Computed values

gas-phase dissociative electron attachment e⁻ + Si(iPr)3 → Si(iPr)2 + iPr⁻
functional: r2SCAN-D4//ωB97X-D3(BJ)
remark: not checked against measurements
thermochemical threshold energy at 0 K: 2.78 eV

reaction SiH<sub>3</sub>(SH)(g) + e⁻ → SiH<sub>3</sub>⁺(g) + SH⁻(g) + e⁻
functional: CCSD(T)//ωB97X-D3(BJ)
remark: not checked against measurements
thermochemical threshold energy at 0 K: 9.54 eV

gas-phase dissociative ionization e⁻ + tBuCOOH → (CH3)2CC(O)OH + CH3⁺ + 2 e⁻, parent molecule: pivalic acid
functional: ωB97M-V//ωB97X-D3(BJ)
thermochemical threshold energy at 0 K: 13.04 eV

the gas-phase dissociative ionization e⁻ + SbH2(OiPr) → SbH(OiPr) + H⁺ + 2 e⁻
functional: ωB97M-V//ωB97X-D3(BJ)
remark: not checked against measurements
thermochemical threshold energy at 0 K: 16.15 eV

gas-phase ion-pair formation e⁻ + ZnMe2(OMe2) → ZnMe(OMe2)⁺ + CH3⁻ + e⁻
functional: r2SCAN-D4//ωB97X-D3(BJ)
remark: not checked against measurements
thermochemical threshold energy at 0 K: 8.37 eV

gas-phase dissociative electron attachment e⁻ + GaMe → Ga⁻ + CH3
functional: CCSD(T)//ωB97X-D3(BJ)
remark: not checked against measurements; an atom's spin-orbit lowering may be too small
thermochemical threshold energy at 0 K: 2.41 eV

gas-phase dissociative ionization e⁻ + GeMe(NH2)2 → GeMe(NH2) + NH2⁺ + 2 e⁻
functional: PBE0-D3(BJ)//ωB97X-D3(BJ)
remark: not checked against measurements
thermochemical threshold energy at 0 K: 13.02 eV

dissociative electron ionisation of an isolated CuF molecule into Cu⁺, neutral F and 2 outgoing electrons
functional: ωB97M-V//ωB97X-D3(BJ)
remark: not checked against measurements
thermochemical threshold energy at 0 K: 11.91 eV

gas-phase dissociative ionization e⁻ + GaMe2Cl → GaMe2⁺ + Cl + 2 e⁻
functional: CCSD(T)//ωB97X-D3(BJ)
remark: not checked against measurements
thermochemical threshold energy at 0 K: 10.69 eV

gas-phase dissociative electron attachment e⁻ + InF3(py) → InF2(py)⁻ (as loosely held pieces) + F, py: pyridine
functional: ωB97M-V//ωB97X-D3(BJ)
remark: not checked against measurements
thermochemical threshold energy at 0 K: 2.29 eV

gas-phase dissociative ionization e⁻ + TaF4(OtBu) → TaF4 + OtBu⁺ (rearranged) + 2 e⁻
functional: r2SCAN-D4//ωB97X-D3(BJ)
remark: not checked against measurements
thermochemical threshold energy at 0 K: 10.64 eV

electron-induced heterolytic cleavage ZrClBr<sub>2</sub> → ZrClBr⁺ + Br⁻ in the gas phase
functional: CCSD(T)//ωB97X-D3(BJ)
remark: not checked against measurements
thermochemical threshold energy at 0 K: 8.54 eV

dissociative electron capture by gaseous Rh(PF<sub>3</sub>)<sub>3</sub> to form the Rh(PF<sub>3</sub>)<sub>2</sub>⁻ anion and neutral PF<sub>3</sub>
functional: PBE0-D3(BJ)//ωB97X-D3(BJ)
remark: not checked against measurements
thermochemical threshold energy at 0 K: -1.02 eV

gas-phase ion-pair formation e⁻ + ZrCl2(OEt) → ZrCl2⁻ + OEt⁺ (rearranged) + e⁻
functional: CCSD(T)//ωB97X-D3(BJ)
remark: not checked against measurements
thermochemical threshold energy at 0 K: 10.16 eV

electron-induced heterolytic cleavage CaCl<sub>2</sub> → CaCl⁺ + Cl⁻ in the gas phase
functional: PBE0-D3(BJ)//ωB97X-D3(BJ)
remark: not checked against measurements
thermochemical threshold energy at 0 K: 7.32 eV

gas-phase dissociative ionization e⁻ + Al(iBu)Cl2 → AlCl2 + iBu⁺ (rearranged) + 2 e⁻
functional: r2SCAN-D4//ωB97X-D3(BJ)
remark: not checked against measurements
thermochemical threshold energy at 0 K: 9.59 eV

gas-phase dissociative electron attachment e⁻ + LaH(vinyl)2 → La(vinyl)2⁻ + H
functional: PBE0-D3(BJ)//ωB97X-D3(BJ)
remark: not checked against measurements
thermochemical threshold energy at 0 K: 2.33 eV

MoCl<sub>4</sub> + F⁺ + 2e⁻ channel in the electron ionization of gas-phase MoFCl<sub>4</sub>
functional: PBE0-D3(BJ)//ωB97X-D3(BJ)
remark: not checked against measurements
thermochemical threshold energy at 0 K: 20.66 eV

gas-phase dissociative electron attachment e⁻ + Ru(C4H6)(CO)2 → Ru(CO)2⁻ + 1,3-C4H6, ligand: butadiene
functional: ωB97M-V//ωB97X-D3(BJ)
remark: not checked against measurements
thermochemical threshold energy at 0 K: 1.51 eV

gas-phase EI fragmentation SiHF<sub>2</sub>Br + e⁻ → [SiHF<sub>2</sub>]⁺ + Br + 2e⁻
functional: ωB97M-V//ωB97X-D3(BJ)
remark: not checked against measurements
thermochemical threshold energy at 0 K: 12.48 eV

gas-phase EI fragmentation C<sub>2</sub>F<sub>5</sub>CH<sub>2</sub>OH + e⁻ → [CF<sub>3</sub>CF<sub>2</sub>CHOH]⁺ + H + 2e⁻, parent molecule: 2,2,3,3,3-pentafluoro-1-propanol
functional: ωB97M-V//ωB97X-D3(BJ)
thermochemical threshold energy at 0 K: 12.11 eV

gas-phase ion-pair formation e⁻ + SnH2Et2 → SnHEt2⁺ + H⁻ + e⁻
functional: B2GP-PLYP-D3(BJ)//ωB97X-D3(BJ)
remark: not checked against measurements
thermochemical threshold energy at 0 K: 9.10 eV

gas-phase dissociative ionization e⁻ + tBuSH → (CH3)2CSH⁺ + CH3 + 2 e⁻, parent molecule: tert-butanethiol
functional: ωB97M-V//ωB97X-D3(BJ)
remark: not checked against measurements
thermochemical threshold energy at 0 K: 9.89 eV

the gas-phase dissociative electron attachment e⁻ + NHiPr → iPr + NH⁻, parent molecule: isopropylaminyl radical
functional: ωB97M-V//ωB97X-D3(BJ)
remark: not checked against measurements
thermochemical threshold energy at 0 K: 3.01 eV